DFT results

| Formula | Symmetry | Case | Functional | Result |
|---|---|---|---|---|
| Zr2TaSi6 | C222 | - | r2SCAN+rVV10 | electronic density of states near the Fermi level (within about 0.2 eV) 0.261 states/eV per atom |
| Nb<sub>2</sub>S | P4/nmm, No. 129 | uniaxial strain ε = +3% along [110] | r2SCAN+D3(BJ) | electronic density of states near the Fermi level (within about 0.2 eV) 0.627 states/eV per atom; strain energy 12.96 meV/atom; σ<sub>uniaxial</sub> (tensile > 0) 7.813 GPa |